monoclinic HfVMo2 (space group P2/m) by DFT (r2SCAN) -> vt (polycrystal) 2.301 km s⁻¹, Debye temperature (elastic) 304.6 K
Al6PAs2Sb3 (space group P3m1) by DFT (PBEsol) -> vt (polycrystal) 2.957 km s⁻¹, Debye temperature (elastic) 333.1 K
zinc-blende SnGe by DFT (PBEsol) -> vt (polycrystal) 2.322 km s⁻¹, Debye temperature (elastic) 250.7 K
trigonal GaBPSb (space group P3m1) by DFT (LDA) -> vt (polycrystal) 3.627 km s⁻¹, Debye temperature (elastic) 450.5 K